DFT results

Calculations on a (110) thin film of MnAu₂Zn (film thickness ~9 Å) with GAM yield a calculated band gap of 0.00 eV. With r²SCAN, we obtain for Nb₂W in I4/mmm a calculated band gap of 0.00 eV. Calculations on a sheet of MoSeTe in P63mc (1 layer) with evGW0@r2SCAN yield a calculated band gap of 2.11 eV. With HSE06, we obtain for GaAl₅SbAs₅ in Pmm2 a calculated band gap of 1.66 eV.